Computed values

## coloradoite (HgTe)
LDA results
isotropic aggregate VP: 2.868 km s⁻¹
polycrystalline transverse sound velocity: 1.358 km s⁻¹
Debye temperature (elastic): 140.5 K
expt.: longitudinal speed of sound = 2.76 km/s (298 K), Debye temperature = 144 K (sphalerite, 0 K)

## cubic Mg2Sn
MACE-MPA-0 (machine-learned potential) results
isotropic aggregate VP: 4.521 km s⁻¹
polycrystalline transverse sound velocity: 2.478 km s⁻¹
Debye temperature (elastic): 277.9 K
expt.: Debye temperature = 240 K

## LiAgS [No. 216]
MACE-MPA-0 (machine-learned potential) results
isotropic aggregate VP: 3.940 km s⁻¹
polycrystalline transverse sound velocity: 1.886 km s⁻¹
Debye temperature (elastic): 239.3 K

## Ca3PbSe [No. 221], at 1 GPa
RPBE+D3 results
remark: doubtful: differences from other cells or methods may come from unequal k-meshes, smearings or other settings
isotropic aggregate VP: 4.043 km s⁻¹
polycrystalline transverse sound velocity: 2.397 km s⁻¹
Debye temperature (elastic): 246.9 K

## Mg3Bi [No. 221]
PET-OMAD-S (machine-learned potential) results
isotropic aggregate VP: 3.548 km s⁻¹
polycrystalline transverse sound velocity: 1.665 km s⁻¹
Debye temperature (elastic): 194.0 K

## InLa [Pm-3m], on the lattice of ThLa
PET-OMat-S (machine-learned potential) results
isotropic aggregate VP: 2.719 km s⁻¹
polycrystalline transverse sound velocity: 1.293 km s⁻¹
Debye temperature (elastic): 132.9 K

## B1 AlP
PBEsol results
isotropic aggregate VP: 7.569 km s⁻¹
polycrystalline transverse sound velocity: 3.986 km s⁻¹
Debye temperature (elastic): 527.0 K
expt.: AlP (F-43m): Debye temperature = 687 K (300 K)

## L12-ordered CoPd3
EAM (force field) results
isotropic aggregate VP: 5.051 km s⁻¹
polycrystalline transverse sound velocity: 2.354 km s⁻¹
Debye temperature (elastic): 327.8 K

## rock-salt TiC
SevenNet-0 (machine-learned potential) results
isotropic aggregate VP: 9.969 km s⁻¹
polycrystalline transverse sound velocity: 5.729 km s⁻¹
Debye temperature (elastic): 873.9 K
expt.: longitudinal speed of sound = 10.03 km/s (298 K), transverse speed of sound = 6.1 km/s (ceramic, 96% dense, pulse-echo ultrasonic), Debye temperature = 845 K (calorimetric)

## NaCl-type CsI
r²SCAN results
remark: doubtful
isotropic aggregate VP: 2.050 km s⁻¹
polycrystalline transverse sound velocity: 1.093 km s⁻¹
Debye temperature (elastic): 93.30 K
expt.: CsI (CsCl structure, Pm-3m): transverse speed of sound = 1.267 km/s (polycrystal, derived from elastic constants and density, VRH average); CsI (CsCl type, Pm-3m): longitudinal speed of sound = 2.225 km/s (286 K, Hill average from single-crystal constants, ultrasonic pulse); CsI (Pm-3m): Debye temperature = 115 K (from elastic constants)

## inverse perovskite Ba3PbO
PBEsol results
isotropic aggregate VP: 3.397 km s⁻¹
polycrystalline transverse sound velocity: 2.032 km s⁻¹
Debye temperature (elastic): 210.5 K

## Na2CdPb [F-43m]
PET-MAD-S 1.6 (machine-learned potential) results
isotropic aggregate VP: 2.767 km s⁻¹
polycrystalline transverse sound velocity: 1.543 km s⁻¹
Debye temperature (elastic): 175.2 K

## B2 MgAu [Pm-3m]
PET-OMat-S (machine-learned potential) results
isotropic aggregate VP: 3.490 km s⁻¹
polycrystalline transverse sound velocity: 1.786 km s⁻¹
Debye temperature (elastic): 227.2 K

## rock-salt SnTe
PBE results
isotropic aggregate VP: 3.623 km s⁻¹
polycrystalline transverse sound velocity: 2.186 km s⁻¹
Debye temperature (elastic): 223.9 K
expt.: longitudinal speed of sound = 3.23 km/s (298 K), transverse speed of sound = 1750 m/s (ultrasonic pulse echo), Debye temperature = 175 K (cubic NaCl, calorimetric, 3-D Debye fit to heat capacity, 50 K to room temperature)

## V4CN3 [Pm-3m], at 7.5 GPa
PET-MAD-S 1.6 (machine-learned potential) results
isotropic aggregate VP: 8.674 km s⁻¹
polycrystalline transverse sound velocity: 4.662 km s⁻¹
Debye temperature (elastic): 759.9 K

## half-Heusler ScNiSb [F-43m]
PET-OMat-S (machine-learned potential) results
isotropic aggregate VP: 5.444 km s⁻¹
polycrystalline transverse sound velocity: 3.220 km s⁻¹
Debye temperature (elastic): 398.4 K

## Sr6N2BiAs [Fm-3m], on the lattice of Sr6N2BiSb
PET-OMAD-S (machine-learned potential) results
isotropic aggregate VP: 4.543 km s⁻¹
polycrystalline transverse sound velocity: 2.887 km s⁻¹
Debye temperature (elastic): 313.8 K

## Heusler ZrCo2Sn
MACE-MPA-0 (machine-learned potential) results
isotropic aggregate VP: 5.184 km s⁻¹
polycrystalline transverse sound velocity: 2.669 km s⁻¹
Debye temperature (elastic): 358.0 K

## SnSi5C6 [Cm]
PBE results
isotropic aggregate VP: 10.06 km s⁻¹
polycrystalline transverse sound velocity: 6.311 km s⁻¹
Debye temperature (elastic): 920.9 K

## rock-salt InN [Fm-3m]
PBEsol results
isotropic aggregate VP: 6.140 km s⁻¹
polycrystalline transverse sound velocity: 3.516 km s⁻¹
Debye temperature (elastic): 501.1 K
N(E) within ~0.2 eV of EF: 0.022 states/eV per atom
expt.: InN (P63mc): Debye temperature = 660 K (298 K)

## cubic ZrOS
MACE-MPA-0 (machine-learned potential) results
isotropic aggregate VP: 6.519 km s⁻¹
polycrystalline transverse sound velocity: 3.243 km s⁻¹
Debye temperature (elastic): 433.2 K

## MgNiFe4O8 [No. 216]
PET-OMat-S (machine-learned potential) results
isotropic aggregate VP: 5.323 km s⁻¹
polycrystalline transverse sound velocity: 3.788 km s⁻¹
Debye temperature (elastic): 562.8 K

## ErYHgCd [No. 216]
PET-OMat-S (machine-learned potential) results
isotropic aggregate VP: 3.183 km s⁻¹
polycrystalline transverse sound velocity: 1.657 km s⁻¹
Debye temperature (elastic): 187.0 K

## ZrCoP [No. 216]
SevenNet-0 (machine-learned potential) results
isotropic aggregate VP: 5.907 km s⁻¹
polycrystalline transverse sound velocity: 2.595 km s⁻¹
Debye temperature (elastic): 348.6 K